Computed values

La$_{2}$NiPtO$_{6}$ (lanthanum nickel platinum oxide) (C2/m) (spins parallel) was studied in LMBJ, where its magnetic moment per atom equals 0.20 μB/atom. Rb2PdBrCl2I (Amm2) was studied in MN15-L, where its calculated band gap equals 1.23 eV. VPd3 (Pm-3m) was studied in DFT-LDA, where its density of electronic states g(E) within roughly 0.2 eV on either side of the Fermi level equals 1.193 states/eV per atom, its spin polarisation in the vicinity of the Fermi level equals 90.00 % and its largest atomic spin magnetic moment equals 1.220 Bohr magnetons. Within DFT-LDA, LiBrF$_{6}$ (R$\bar{3}$m) is found to have a wavenumber of the lowest-lying optical phonon at the Brillouin zone centre (negative if imaginary) of -224.6 cm-1. In3Al2B3P8 (P222) (+2% biaxial strain in the (010) plane) was studied in GGA-PBEsol, where its atomic volume equals 18.6 Å³ per atom. Within HSE06 hybrid DFT, Sn$_{4}$Zn$_{4}$Te$_{3}$Se$_{5}$ (Cm) is found to have a calculated band gap of 0.00 eV. HfCrNb$_{2}$C$_{4}$ (hafnium chromium niobium carbide) (C2/m) (spins alternating (001) planes) was studied in GGA-PBEsol, where its ρ$_{calc}$ equals 8.982 g/cm3 and its mean nearest-neighbour distance equals 2.168 Å. Within r2SCAN meta-GGA, the Ba-Y-Zn compound Ba$_{3}$YZn$_{4}$ (P4/mmm) is found to have an E$_{form}$ of -0.19 eV atom⁻¹. LuScNb$_{2}$Si$_{2}$ (lutetium scandium niobium silicide) (Ima2) was studied in PET-OMAD-S (machine-learned potential), where its θ$_{D}$^el equals 311.9 K. Within r2SCAN+rVV10, TiPtSi (P63mc) is found to have a density of electronic states g(E) within roughly 0.2 eV on either side of the Fermi level of 0.314 states/eV per atom and an energy difference ΔE with respect to the Pnma phase of 78.62 meV per atom. Within GW (G0W0@r2SCAN), Al2BAs3 (Imm2) (+0.75% shear strain between [001] and [100]) is found to have a calculated minimum direct band gap of 1.830 eV. Within HSE06 hybrid DFT, Au$_{4}$Sn$_{2}$BiSb (gold tin bismuth antimonide) (I$\bar{4}$m2) (remark: doubtful: it includes the strain energy of another functional's geometry) is found to have an E$_{form}$ of -0.01 eV atom⁻¹.